Simulation summary

DFT (r2SCAN) predicts that an O atom (neighbours Zn at 1.93 Å (which has 3 O), Zn at 2.04 Å (4 O), Zn at 2.07 Å (4 O), Zn at 2.11 Å (4 O); 2.14 Å from the defect) at an O vacancy (charge +1; the missing O was bonded to 4 Zn; nearest metals Zn at 1.8 Å, Zn at 2.2 Å, Zn at 2.2 Å, Zn at 2.5 Å and Zn at 3.3 Å) in amorphous oxide of Ga and Zn in the atomic ratio 1:2 (remark: not checked against measurements; a learned potential made the glass; it may ionize in a larger cell; this form is never the stable one in HSE06) has an isotropic ¹⁷O hyperfine coupling of -90.0 MHz, a principal ¹⁷O hyperfine value (smallest in size) of -80.0 MHz, a principal ¹⁷O hyperfine value (middle in size) of -81.0 MHz and a principal ¹⁷O hyperfine value (largest in size) of -108 MHz.

HISS predicts that a vacancy of O in hexagonal La2O3 in P-3m1 (on the O site with 4 La neighbours at a mean 2.39 Å, net spin 1 μB at charge -1 and 2 μB at charge -2, in a metastable form at charge -1) (remark: one charge is never the lowest (negative U); the spin is unsure; the host also self-traps holes; such values missed their lab check) has a vertical emission energy if radiative (hole capture at charge -2) of 4.63 eV.

PBEsol + harmonic transition-state theory on rescaled r2SCAN geometries and vibrations gives migration of the F interstitial in Rh in Fm-3m (in 1 bar HF + 1 bar H2, dilute limit assumed, compound phases excluded) (remark: not checked against measurements) a log10 of the permeability in atoms/(m s) (100 °C) of -74.4, a log10 of the permeability in atoms/(m s) (400 °C) of -33.5 and a log10 of the permeability in atoms/(m s) (800 °C) of -14.4.

optB88-vdW//rev-vdW-DF2 gives the reaction Ir(acac)(CO)* → Ir(CO)* + acac* on Ir(211) (acac: acetylacetonate) (remark: this method puts whole depositions too far uphill) a reaction energy (each species adsorbed separately) of -0.43 eV.